DFT results

BLYP run on orthorhombic Cu3 S4 Sb1 [Amm2, no. 38], Ima2-type ordering (remark: doubtful: a label or description may not fit the structure that was computed) finished: electronic density of states near the Fermi level (within about 0.4 eV) = 0.524 states/eV per atom